DFT results

rutile SnO2 (P42/mnm), Al on Sn's site next to Sb on Sn's site, charge +1, spin 1/2, about C1 symmetry, nucleus: Sn with 6 O at 2.06 to 2.11 Å, 3.67 Å from the atom with the most spin / HSE06 (remark: the isotropic part lacks core polarization) / smallest-magnitude ¹¹⁹Sn A-tensor principal component 17.2 MHz / intermediate-magnitude principal value of the ¹¹⁹Sn hyperfine tensor 18.3 MHz / largest-magnitude principal value of the ¹¹⁹Sn hyperfine tensor 18.8 MHz